{"formula": "trigonal VInBiF6", "sg": "P3, trigonal", "xc": "MACE-MPA-0 (machine-learned potential)", "remark": "doubtful: it relaxed to a cell whose proportions differ from the given one's by over 8%", "bulk modulus [GPa]": 33}
{"formula": "Li2Ga2S2TeSe", "sg": "C2", "xc": "PBEsol", "bulk modulus [GPa]": 39}
{"formula": "trigonal Hf2ZrS3Se3", "sg": "P3m1, trigonal", "xc": "rVV10", "bulk modulus [GPa]": 38}
{"formula": "ZnCd3P8", "sg": "P1", "xc": "SevenNet-0 (machine-learned potential)", "bulk modulus [GPa]": 45}
{"formula": "Na2Li2Zn2SeS3", "sg": "Cm", "xc": "PBEsol", "bulk modulus [GPa]": 41}
{"formula": "orthorhombic Zn7S6Te", "sg": "Imm2, orthorhombic", "xc": "Stillinger-Weber (force field)", "bulk modulus [GPa]": 87}
{"formula": "InGa4P5", "sg": "Imm2", "xc": "PBEsol", "bulk modulus [GPa]": 80}
{"formula": "tetragonal Au2PSe4", "sg": "I-42m, tetragonal", "xc": "PBEsol", "bulk modulus [GPa]": 34}